When an O dangling bond (backed by three Hf) with F in place of the O near the interface of amorphous HfO2 on monolayer MoS2 (1.5 Å into the amorphous HfO2 from interface 2) is calculated with HSE06+D3(BJ) (remark: one site in one model), the net spin magnetic moment in charge state 0 is 0.00 μB, the nearest-neighbor distance of the F atom, to Hf, charge state 0 is 2.110 Å and the IAO-based partial atomic charge on F at total charge 0 is -0.52 e.
We ran r²SCAN+rVV10//rev-vdW-DF2 on MoO2Br2* → MoO2Br* + Br* on Si-terminated tetragonal MoSi2(112) with 16.9 preadsorbed Si atoms/nm² (1.24 nm² cell) (remark: the same calculation in rev-vdW-DF2 missed its lab check on clean surfaces' barriers; the layer has a lower arrangement that the search missed; the surface itself rearranges; counts from the reactant's rearranged layer; the top may be too high, as its layer is in a higher form than the reactant's) and found that its apparent activation energy relative to the gas-phase reactant is -2.87 eV and its transition-state destabilisation relative to the clean surface, both energies referenced to the gas (positive = less stable) is 0.55 eV.
We ran HSE06-D3(BJ) on r²SCAN+rVV10 geometries on one F atom on free-standing graphene with a six-atom hole (one ring) whose 6 rim atoms each carry one H (remark: r2SCAN+rVV10 missed the one such barrier measured; the top is no saddle, but the path's highest minimum; partly strain, at r2SCAN+rVV10's lattice constant) and found that its E_TS for crossing the sheet vs an adatom on the pristine sheet is -1.22 eV.
When a free-standing SnO2(101) thin film (rutile, P42/mnm, 3 cation layers) (bare) is calculated with HSE06 on r²SCAN+rVV10 geometries (remark: this method missed its lab check; the k-mesh can miss a band edge), the E_vac − E_VBM(bulk) averaged over both surfaces is 8.75 eV.
We ran DFT (PBEsol) on Ar dopant at the fcc-Cu Σ17[001](410) STGB (one solute atom per 0.79 nm²) (remark: the same calculation in r2SCAN missed its lab check) and found that its energy change on moving the solute from a substitutional site in bulk Cu to the most stable segregation site is -1.90 eV.
We ran PBEsol on r²SCAN+rVV10 geometries on a free-standing (011) slab of polar orthorhombic (Pca21) ZrO2 with 8 cation layers (polar axis c, with 1 × (Cl⁻ added on the positive face and H⁺ added on the negative face) per 38 Å² cell) (remark: not checked against measurements; the bare film is only metastable) and found that its E(products) − E(reactants) per pair of charges put on the faces when the bare slab takes up HCl is -2.828 eV.
We ran r2SCAN meta-GGA on oxygen vacancy near the HfO2/GaN(0001) interface (3.5 Å into the amorphous HfO2 from interface 2, the N face, (000-1), of GaN against HfO2, at a site bonded to 4 Hf) (remark: one site in one model; one charge is only metastable; the glass itself may hold the carrier; the same calculation in HSE06 missed its lab check) and found that its +1/0 CTL relative to the GaN VBM is 2.71 eV.
We ran r²SCAN+rVV10 on the band of the bend of OH bonded to Al and In (the higher in wavenumber of 2 such; one mode per cell) at the reacting site after the step O-AlCl2* + H2O → O-AlCl(OH)* + HCl (earlier: AlCl3 monomer binds at O-H and loses Cl as HCl) on a-InGaZnO4 surface at a coverage of 6.9 OH/nm² (1.2 nm² cell) (remark: such values missed their lab check in r2SCAN+rVV10; one small patch, and a learned potential made the glass; noisy force constants; the product may have lower forms) and found that its harmonic frequency is 1141 1/cm and its harmonic freq. (deuterated, H → D) is 836 1/cm.
We ran HSE06 on r²SCAN geometries on an In atom (bonded to 5 O; to 6 O without the defect; 2.11 Å from the defect) at an O vacancy with one H 2.8 Å away (charge -1; as H on metal; the missing O was bonded to 4 In; the metals nearest to the vacant site are In at 1.8 Å, In at 2.1 Å, In at 2.1 Å, In at 2.6 Å and In at 3.7 Å) in In2O3 (amorphous) (remark: such values missed their lab check, which had only other elements; a learned potential made the glass; it may ionize in a larger cell; metals trap two of the electrons, and in HSE06 such forms are almost never as stable as charge +1) and found that its ¹¹⁵In nuclear quadrupole coupling constant (C_Q) is 297 MHz.
When a C_i center in ordered Hf0.5Zr0.5O2 (P-1, No. 2) (an ordered alloy) is calculated with DD-RSH-CAM (remark: a lower state may be missing; this method missed its lab check), the charge-state transition level (2+/2-) referenced to the VBM is 4.39 eV and the charge-state transition level (2+/2-) under the CBM is 2.14 eV.
We ran PBE0-D3(BJ)/SMD//B3LYP-D4 on the aqueous cleavage of the In-N bond of In(OH)2(H2O)-NH2 (a cluster model of InN) by acid hydrolysis with H3O⁺ (3 further explicit waters, etchant at 1 mol/L, hydrolysis) (remark: this method missed its lab check; includes the metal's uptake of water; the metal may hold too few waters) and found that its ΔG of the reactant complex vs. separated reactants (25 °C) is -39.7 kJ/mol.
We ran a mean-field microkinetic model on RPBE//rev-vdW-DF2 (worse than guessing on published processes) on thermal ALD of Pt on Pt(111) from Pt(CH3)3Cp, then O2, then CH3OH (doses: 10 Pa for 2 s then 100 Pa for 10 s then 100 Pa for 10 s, with 5 s purges) (remark: this model missed its lab check; depends on steps whose barriers are unknown; the precursor already loosens a ligand as it lands; the model has no sink for the precursor's carbon, so any that stays limits growth; no growth of Pt; that may be false, as this functional puts deposition too far uphill) and found that its net Pt growth per cycle at 100 °C is 0.00 atoms/nm² and its net Pt growth per cycle at 200 °C is 0.00 atoms/nm².
When the In_Ge–Sb_Ge center in germanium (in its lowest form at each charge) is calculated with r2SCAN meta-GGA, the minimum principal component of the elastic dipole tensor for q = 0 (positive = expansive) is 9.4 eV, the intermediate eigenvalue of the elastic dipole tensor in charge state 0 (positive for lattice expansion) is 10.6 eV and the P_1 in the 0 charge state (elastic dipole principal values ordered P_1 ≥ P_2 ≥ P_3, positive for dilatation of the crystal) is 10.6 eV.
We ran HSE06 hybrid DFT on substitutional Se on the Ge site in a freestanding puckered GeSe monolayer (remark: the same atoms are lower as another defect; a charge is only barely stable; such values missed their lab check) and found that its charge-state transition level (0/1-) referenced to the VBM is 0.99 eV, its charge-state transition level (0/1-) under the CBM is 0.92 eV and its absolute (0/-1) transition level (vacuum level = 0) is -4.12 eV.
We ran HSE06 hybrid DFT on Li on Dy's site in Dy2O3 (Ia-3) (on the 8a site with 6 O neighbours at a mean 2.28 Å) (remark: this charge state isn't settled) and found that its shortest Li–O separation, defect charge +2 is 1.94 Å, its Δr(Li) from the lattice site, q = +2 is 0.77 Å, its shortest Li–O separation, defect charge 0 is 2.00 Å, its Δr(Li) from the lattice site, q = 0 is 0.38 Å, its shortest Li–O separation, defect charge -2 is 2.33 Å and its Δr(Li) from the lattice site, q = -2 is 0.06 Å.
When a Ga atom (bonded to 6 O; 3.04 Å from the defect) at interstitial H (charge +1; as a hydroxyl; nearest metals In at 2.4 Å, In at 2.6 Å, Ga at 3.0 Å, In at 3.1 Å and In at 3.3 Å) in amorphous In-Ga-Zn oxide (In:Ga:Zn = 3:2:1) is calculated with r2SCAN meta-GGA (remark: such values missed their lab check; a learned potential made the glass), the ⁷¹Ga quadrupolar coupling constant C_Q is -17.2 MHz and the asymmetry η_Q of the quadrupole coupling tensor is 0.89.